According to rev-vdW-DF2 on r²SCAN+rVV10 geometries, Li adatom on free-standing single-layer 1T-PtSe₂ with a V_Pt monovacancy (remark: the same calculation in r2SCAN+rVV10 missed its lab check; a much deeper state that heals the lattice may be missing; a lower state that displaces an atom of the sheet isn't counted) has an E_ads at the most favorable site, referenced to the isolated atom, positive for binding of 2.65 eV and an energy relative to an adatom on the pristine sheet at its deepest site of -0.64 eV.
At the DFT (r2SCAN) level, O interstitial at the Σ27 boundary joining (1 -4 1) and (-11 -4 5) planes of two bcc Mo grains, asymmetric, misorientation 35.4° (site ranked 83 of 87 by stability with a machine-learned interatomic potential (1 = most stable), 0.79 solute atoms/nm²) (remark: it moved off that site as it relaxed) shows a minimum O-Mo distance of 1.94 Å, a Bader partial charge on the O solute of -1.27 e and an O solute Voronoi volume of 10.9 Å^3.
According to transition-state theory on rev-vdW-DF2//r²SCAN+rVV10, the reaction HfCp(OMe)3 → Hf(C5H5)(OMe)2* + OMe* (HfCp(OMe)3 = (cyclopentadienyl)trimethoxohafnium) on bare Cu(111) (0.88 nm² cell, gas at 10 Pa) (remark: this method missed its lab check on sticking probabilities; crowded by its periodic images) has a log10 k_fwd (k_fwd in s⁻¹, adsorbed reactant) at 250 °C of 6.1.
At the DFT (r2SCAN) level, nitrogen substituting for oxygen in amorphous indium gallium zinc oxide (In:Ga:Zn = 1:4:1) (at an O site with original bond lengths of 1.81 and 1.87 Å (Ga–O) and 1.94 Å (Zn–O)) (remark: a learned potential made the glass; not checked against measurements, and a related check on crystals missed; one site in one model) shows a reaction energy for filling the oxygen vacancy with ½N₂ (charge state 0 → -1, Fermi level at the CBM, negative if favorable) of 0.05 eV and a reaction energy for filling the oxygen vacancy with ½N₂ (charge state +2 → -1, Fermi level at the CBM, negative if favorable) of -0.21 eV.
According to LDA on r²SCAN geometries, 1/2[1-10](111) slip in silicon (Fd-3m, No. 227) (on the shuffle plane, electron density ne = 2×10²⁰ /cm³ (free carriers)) (remark: not checked against measurements) has an unstable SFE with out-of-plane relaxation only of 1468 mJ/m².
At the HSE06+rVV10 on r²SCAN+rVV10 geometries level, a single Sn adatom on suspended single-layer 1H-MoS₂ in which one vertical S pair is replaced by O (initial adsorption site, periodic layer of 81 atoms per supercell) shows an energy of the highest occupied state referenced to the atom-side vacuum level of -4.63 eV and a LUMO energy relative to the vacuum level on the atom's side of -4.22 eV.
According to r²SCAN+rVV10//rev-vdW-DF2, the adsorbate reaction SiF* + H* ⟶ HF* + Si* on the (111) surface of rhodium (remark: not checked against measurements; the slab's lower magnetic state isn't used) has a ΔEr (each adsorbed species calculated separately) of 2.21 eV.
According to LC-ωPBE-D3(BJ)/SMD//B3LYP-D4 with no outer waters, the aqueous conversion of [Ga(C2H3N3)(OH)(H2O)4]²⁺ (octahedral, singlet, ligand bound by 1 ring N, protonated at ring N) to [Ga(C2H3N3)(OH)(H2O)3]²⁺ (trigonal bipyramidal, singlet, ligand bound by 1 ring N, protonated at ring N) (balanced by liquid water; ligand, in any protonation state: 1,2,3-triazole) (remark: not checked against measurements) has a standard free energy change ΔG° at 25 °C of 11.1 kJ mol⁻¹.
According to HSE06 on r²SCAN geometries, an O atom (bonded to 3 In and 1 Ga; 3.49 Å from the defect) at an O vacancy holding one H (charge -1; as H on metal; the missing O was bonded to 4 In; nearest metals In at 2.2 Å, In at 2.4 Å, In at 2.5 Å, In at 2.6 Å and In at 2.6 Å) in amorphous oxide with a metal composition of In:Ga:Zn = 10:1:1 (remark: such values missed their lab check; a learned potential made the glass; it may ionize in a larger cell; metals trap two of the electrons, and in HSE06 such forms are almost never as stable as charge +1; the sign means little, as η is near 1) has an oxygen-17 quadrupolar coupling C_Q of 2.36 MHz.
At the r²SCAN+rVV10 level, Ti:Hf₀.₅Zr₀.₅O₂ in the antipolar Pbca phase, 3.12 cation% Ti (no applied stress, one SQS realization with cell contents Zr₁₆Hf₁₅TiO₆₄) shows a mean Bader net atomic charge on titanium of 2.36 e, a mean Bader net atomic charge on hafnium of 2.73 e, a mean Bader net atomic charge on zirconium of 2.69 e and a mean Bader net atomic charge on oxygen of -1.35 e.
According to PBE0-D3(BJ)//ωB97X-D3(BJ), the gas-phase dissociative ionization e⁻ + Zn(CH2Ph)Cl → Zn(CH2Ph)⁺ + Cl + 2 e⁻ (remark: not checked against measurements) has a 0 K thermochemical limit for the reaction of 11.16 eV.
At the B3LYP-D4/C-PCM level, the second intermediate in the aqueous cleavage of the Si-O bond of Si(OSiH3)2(NH2)-OSiH3 (a cluster model of silicon oxynitride) by HF with H3O⁺ (3 further explicit waters, etchant at 1 mol/L, its parts already together, associative path; at this point: adduct) shows a Si–O distance to the leaving group of 1.769 Å, a length of the new Si-F bond of 1.689 Å and a new bond–leaving group bond angle of 89 °.